{"formula": "TiVC2", "sg": "P4/mmm", "xc": "GFN1-xTB (tight binding)", "ΔE_mix vs. Fm-3m TiC and Fm-3m VC [meV atom⁻¹]": -130.1}